First-principles data

We ran r2SCAN on a Ga atom (bonded to 4 O; 3.09 Å from the defect) at interstitial H (charge -1; as H on metal; nearest metals Ga at 1.7 Å, Zn at 1.8 Å, Ga at 3.1 Å, In at 3.4 Å and In at 3.5 Å) in amorphous InGaZnO4 with a low mass density of 4.75 g cm⁻³ (remark: such values missed their lab check; a learned potential made the glass; usually not the lowest form at this charge) and found that its C_Q(⁷¹Ga) is 21.1 MHz and its quadrupolar asymmetry is 0.48. We ran HSE06 on r2SCAN geometries on a Ga atom (bonded to 5 O; 3.76 Å from the defect) at interstitial H (charge -1; as H on metal; nearest metals Ga at 1.6 Å, Ga at 2.5 Å, Ga at 2.6 Å, Ga at 2.8 Å and Ga at 3.7 Å) in amorphous Ga2O3 (remark: such values missed their lab check; a learned potential made the glass; usually not the lowest form at this charge; includes a lasting rearrangement of the glass) and found that its C_Q(⁷¹Ga) is 8.6 MHz.